First-principles data

r²SCAN run on SnAl2PbO6 (Fm-3m) finished: electronic density of states near the Fermi level (within about 0.2 eV) = 0.391 states/eV per atom
PBE+D3(BJ) run on BiSbSe2Te (R3m), +1.2% biaxial strain in the (0001) plane finished: strain energy = 1.955 meV/atom, direction-averaged in-plane stress σip (positive for tension) = 0.900 GPa
PET-OMat-S+D3(BJ) (machine-learned potential) run on ZrPCl (P3m1), -1.6% biaxial strain in the (0001) plane finished: strain energy = 4.474 meV/atom, direction-averaged in-plane stress σip (positive for tension) = -2.095 GPa
PBEsol run on Co3Na3GeO8 (P2/m) finished: volume = 10.0 Å3/atom
revPBE run on KCsF2 (R-3m), fixed CsAgF2 cell (remark: doubtful) finished: hole effective mass (harmonic mean over directions) = 3.323 m0
PBE run on GeSiN2O (P1), P1 order with 62% unlike pairs finished: ΔE relative to the Cm configuration = -4.964 meV/atom
PBEsol run on orthorhombic-II HfO2 finished: hole effective mass (harmonic mean over directions) = 0.999 m0
r²SCAN run on ZrSSe, two-dimensional crystal, fixed SnSSe cell (remark: doubtful) finished: conduction band minimum below the vacuum level = 5.07 eV
LDA run on Ge7Si (C2/m), +1% biaxial strain in the (001) plane, other dimensions held finished: strain energy = 2.566 meV/atom, direction-averaged in-plane stress σip (positive for tension) = 1.869 GPa
LAK run on Fe4SrKAs4 (C2/m), +1% strain applied along the [001] axis finished: electronic density of states near the Fermi level (within about 0.2 eV) = 0.735 states/eV per atom, strain energy = 0.712 meV/atom, tension-positive uniaxial stress = 0.916 GPa
PBE+D3(BJ) run on GeF2 (Pnma), biaxially strained by +3% in the (010) plane, cell otherwise fixed finished: average nearest-neighbor distance ⟨dNN⟩ = 1.897 angstrom, min. Ge–1NN distance = 1.847 angstrom, longest Ge–X distance (X = first-shell neighbor) = 1.999 angstrom
PBEsol run on ScGaN2 (P3m1), fixed GaAlN2 cell (remark: doubtful) finished: hole effective mass (harmonic mean over directions) = 3.939 m0
HSE06 run on NbVO4 (Cmmm) finished: total magnetic moment per atom = 0.33 μB/atom
PET-OMAD-S (machine-learned potential) run on Zr2HfSiO8 (I-4) finished: volume = 10.5 Å3/atom
PET-OMat-S (machine-learned potential) run on NiTiZr2Si4 (Pm) finished: lowest ω_opt(Γ) (< 0 if imaginary) = 101.8 cm-1
PBE run on Ba3CaP2O (P4/mmm) finished: formation energy = -1.27 eV per atom
r²SCAN run on AsSbSeTe2, two-dimensional crystal finished: ionization potential (IP) = 4.91 eV
SevenNet-0 (machine-learned potential) run on diopside (MgCaSi2O6) (C2/c) finished: formation energy = -2.97 eV per atom [expt.: formation enthalpy -3200.6 kJ/mol (diopside, 298 K)]
GW (G0W0@PBE) run on tetragonal TiBaO3 (P4mm), biaxially strained by +1% in the (100) plane, cell otherwise fixed finished: computed lowest direct band-gap energy E_dir = 3.839 eV [expt.: unstrained TiBaO3 (tetragonal, P4mm): smallest direct gap 3.13 eV (single crystal, 298 K, from k^2 extrapolation, optical absorption edge)]
PBEsol+U run on TiAlPbLaO6 (P4_2/mmc) finished: computed energy gap = 2.40 eV
PET-OMat-S (machine-learned potential) run on ZrTiCN (R3m) finished: volume = 11.3 Å3/atom
MACE-MPA-0 (machine-learned potential) run on Mo7NbN8 (P3m1) finished: formation energy = -0.45 eV per atom
PBE run on RuCuBaAs2 (I-4m2), biaxially strained by +1.5% in the (001) plane, cell otherwise fixed finished: electronic density of states near the Fermi level (within about 0.2 eV) = 0.743 states/eV per atom, strain energy = 4.141 meV/atom, direction-averaged in-plane stress σip (positive for tension) = 2.122 GPa
MACE-MPA-0 (machine-learned potential) run on AlY2Sc2N5 (R3m) finished: Hill shear modulus = 117.9 GPa, Hill Young's modulus EH = 291.8 GPa, elastic constant C11 = 341.5 GPa, elastic constant C12 = 118.1 GPa, elastic constant C13 = 86.84 GPa, elastic constant C33 = 400.0 GPa
GW (G0W0@PBEsol) run on GaIn2P3 (Imm2), +1.5% strain applied along the [100] axis finished: computed lowest direct band-gap energy E_dir = 1.622 eV
r²SCAN+D3(BJ) run on CuI2 (P42/nmc) finished: electronic density of states near the Fermi level (within about 0.2 eV) = 0.986 states/eV per atom, Hill shear modulus = 7.28 GPa, Hill Young's modulus EH = 19.49 GPa, elastic constant C11 = 37.85 GPa, elastic constant C12 = 15.13 GPa, elastic constant C13 = 15.85 GPa
MACE-MPA-0 (machine-learned potential) run on marcasite-type FeSe2, +3% strain applied along the [001] axis finished: lowest ω_opt(Γ) (< 0 if imaginary) = 113.3 cm-1
PBE+D3 run on 6H-ZnS (P6_3mc), initial space group P63mc, form 2 finished: computed lowest direct band-gap energy E_dir = 2.189 eV [expt.: band gap 3.84 eV (6H)]
PET-OMAD-S (machine-learned potential) run on Ga4AsPN2 (P-42m) finished: formation energy = -0.23 eV per atom
PBEsol run on SnPbSc2O6 (R-3) finished: hole effective mass (harmonic mean over directions) = 6.169 m0
PBE run on LuYO3 (P3m1), -3% (0001) biaxial strain finished: static dielectric constant κ = 19.9
r²SCAN run on OsTiTe (F-43m) finished: bulk modulus = 172 GPa